Simulation summary

At the r²SCAN level, the (010) surface of Mg2YNi (space group Cmcm) (9.9 Å film) shows a surface energy of 1.0 J/m2.
At the HSEsol level, the (110) surface of WCu4Al3 (space group P4/mmm) (9.7 Å film) shows a workfunction of 4.5 eV.
At the HSE06 level, the monoclinic Ba2OHI(100) surface (space group C2/m, No. 12) (12.2 Å film) shows a surface energy of 0.3 J/m2.
According to HSE06, the trigonal Be2HgZnTe4(11-20) surface (space group P3m1, No. 156) (8.3 Å film) has an ionization energy of 5.7 eV.
At the LDA level, Te substituting for Se in Mo3VS6Se2 (space group Imm2) (1 in 4) (remark: doubtful) shows a D(E) averaged from about 0.4 eV below to about 0.4 eV above EF of 0.350 states/eV per atom.
At the LDA level, orthorhombic HfNb2B4 (space group Immm, No. 71) (remark: doubtful: it includes the strain energy of another functional's geometry) shows a ΔHf of -0.9 eV/atom.
According to PBEsol, the (100) surface of Na2ZnPH (space group P21/m) (12.0 Å film) has an ionization energy of 2.2 eV.
According to HSE06+D3, a two-dimensional crystal of orthorhombic ScSeCl (space group Pmmn, No. 59) (1 layer) has a cleavage energy of 0.2 J/m2.